First-principles data

A complex of a magnesium atom occupying a silicon lattice site and a magnesium atom occupying a silicon lattice site in 4H-SiC (4H polytype, -1 charge state, spin-3/2, Si_h and Si_k sites, roughly C1 symmetry) was studied in DD-PBE0 on HSE06 geometries (remark: such values missed their lab check; not corrected for spin contamination; values under 150 MHz may be the supercell's), where its zero-field splitting D (spin-spin part only) equals 504 MHz and its size of the zero-field splitting E (spin-spin part only) equals 123 MHz.